{"formula": "Co3Al9Si", "sg": "P6_3/mmc, #194", "xc": "DFT-r2SCAN", "bulk modulus B [GPa]": 140}
{"formula": "KScS2", "sg": "R-3m, #166", "xc": "DFT-r2SCAN", "bulk modulus B [GPa]": 54}